Computed values

| crystal | symmetry | case | theory | Bader charge of the Au atom in charge state 0 [e] | Bader charge of the Au atom in charge state -2 [e] | Bader charge of the Au atom in charge state -3 [e] | Bader charge of the Au atom in charge state -4 [e] |
|---|---|---|---|---|---|---|---|
| rhombohedral LaAlO₃ | R3̄c, #167 | gold atom occupying a lanthanum lattice site (Au_La) | r2SCAN | 1.12 | 0.52 | -0.04 | -0.58 |